Computed values

Compound & Symmetry & System & Method & Remark & Result \\
\hline
Y2Co3RuGe4 & P-4m2 & - & DFT-PBEsol & - & Debye temperature (elastic) 379.9 K \\
ordered W$_{2.5}$Mo$_{0.5}$Ni & P$\bar{4}$m2 & - & PET-OMat-S (machine-learned potential) & - & V/N 14.9 A^3/atom \\
TiRhCoCu & Pmmm & - & BLYP & - & total magnetic moment per atom 0.15 Bohr magnetons per atom \\
Ta2Nb2Ni5 & Immm & - & PET-OMat-S (machine-learned potential) & - & enthalpy of formation -0.12 eV atom⁻¹ \\
Sr$_2$MgSe$_3$ & Immm & - & DFT-PBEsol & - & calculated band gap 2.12 eV \\
HgIn4P4Se & R3m & on the lattice of HgIn4P4S & DFT-PBEsol & - & hole eff. mass (directional harmonic avg.) 0.119 mₑ \\
Mg$_2$Pt$_9$Ir & P4/mmm & - & HISS & doubtful & maximum spin magnetic moment on a single atom 1.488 Bohr magnetons \\
Rb$_2$ScSbS$_4$ & P2/m & - & DFT-PBEsol & - & electron effective mass 0.75 mₑ \\
Ba2ScBiO6 & R-3 & on the lattice of Pb2ScBiO6 & HSEsol & - & calculated band gap 3.90 eV \\
Zr$_4$Pd$_4$In$_2$BiSb & I$\bar{4}$ & +0.5% biaxial strain in the (001) plane & PBEsol+DMFT & - & largest long-lived d-shell local moment in the paramagnetic state 0.000 Bohr magnetons; instantaneous d-shell moment (maximum over sites) 0.801 Bohr magnetons \\
In$_2$Ga$_4$AlSb$_7$ & R3m & - & DFT-r2SCAN & - & enthalpy of formation -0.22 eV atom⁻¹ \\
MoReS$_4$ & P$\bar{6}$m2 & - & MACE-MPA-0 (machine-learned potential) & doubtful: it includes the strain energy of another functional's geometry & enthalpy of formation -0.59 eV atom⁻¹ \\
BiHfZr$_2$N$_4$ & P2/m & - & vdW-DF3-opt1 & - & N(E) within ~0.2 eV of E$_F$ 0.351 states/eV per atom \\
NbMoRuCo & F$\bar{4}$3m & -2.4% uniaxial strain along [111] & DFT-r2SCAN & doubtful & total energy per atom referenced to zero strain 8.305 meV atom⁻¹; longitudinal stress in uniaxial tension (+) or compression (−) -7.687 GPa \\
tetramanganese nitride & Pm$\bar{3}$m & +0.8% uniaxial strain along [111] & DFT-PBEsol & doubtful & calculated band gap 0.00 eV \\
MgCo2 & Fd-3m & - & MACE-MPA-0 (machine-learned potential) & - & V/N 13.5 A^3/atom \\